Calculated properties

compound  symmetry  method  lattice constant a [Å]  lattice constant c [Å]  density [g/cm³]  mean distance to the nearest neighbour [Å]
Y3ZrIr2Rh2  P4mm  r2SCAN  3.349  13.89  10.11  2.888